Computed values

1. Ti substituting for Ni at the (111) twin boundary in MnP-type NiSi, substituting on the most open Ni site, one solute atom per 1.14 nm²: r2SCAN meta-GGA (remark: not checked against measurements) segregation energy from a substitutional site in bulk NiSi (negative if bound) -1.51 eV